diffusion Monte Carlo on cohesion (with LDA's fixed nodes) run on Rb2SF6 (C2/m) finished: E_coh (DMC) = 3.23 eV atom⁻¹
diffusion Monte Carlo on cohesion (with LDA's fixed nodes) run on BaBePH (P3m1) finished: E_coh (DMC) = 3.46 eV atom⁻¹
diffusion Monte Carlo on cohesion (with LDA's fixed nodes) run on Be3As2 (Ia-3) finished: E_coh (DMC) = 3.30 eV atom⁻¹
diffusion Monte Carlo on cohesion (with LDA's fixed nodes) run on BrF5 (Pnma, No. 62) finished: E_coh (DMC) = 1.77 eV atom⁻¹
diffusion Monte Carlo on cohesion (with LDA's fixed nodes) run on BeB7 (Cm, No. 8) finished: E_coh (DMC) = 5.76 eV atom⁻¹
diffusion Monte Carlo on cohesion (with LDA's fixed nodes) run on orthorhombic BaSi2 finished: E_coh (DMC) = 4.16 eV atom⁻¹
diffusion Monte Carlo on cohesion (with LDA's fixed nodes) run on Ca3ScAs3 (R3c) finished: E_coh (DMC) = 3.91 eV atom⁻¹
diffusion Monte Carlo on cohesion (with LDA's fixed nodes) run on IF3 (Pnma, No. 62) finished: E_coh (DMC) = 2.25 eV atom⁻¹